{"compound": "half-Heusler LiMgP", "method": "r2SCAN+rVV10", "density [g/cm³]": 1.94, "energy above competing phases [meV/atom]": -91, "cohesive energy [eV/atom]": 3.22}
{"compound": "BBa3O3P", "space_group": "P63/mmc", "system": "(10-12) surface", "method": "r2SCAN+rVV10", "surface energy [J/m2]": 0.79}
{"compound": "CoCuO2 delafossite", "system": "(01-12) surface", "method": "the study of adsorption in HSE06+D4 (starting from r2SCAN's structures)", "adsorption energy of CO by HSE06+D4 [eV]": -1.02}
{"compound": "LiIn(CN2)2", "space_group": "Pbcn", "method": "r²SCAN", "calculated band gap [eV]": 3.45}
{"compound": "LuO2Rb", "space_group": "R-3m", "method": "r²SCAN", "net magnetic moment [μB/atom]": 0.00}
{"compound": "InNO4", "space_group": "Pcca", "method": "HSE06", "calculated band gap [eV]": 3.29}
{"compound": "NH-bridged dimer HO–Si(NH)–NH–Si–SH subjected to −1% strain", "method": "PBE", "strain and crowding energy [eV per dimer]": 0.90}
{"compound": "Cl2Pb", "space_group": "P-3m1", "method": "HSE06+D3", "calculated band gap [eV]": 3.56, "experimental value": "Cl2Pb (orthorhombic, Pnma): band gap = 4.88 eV (298 K)"}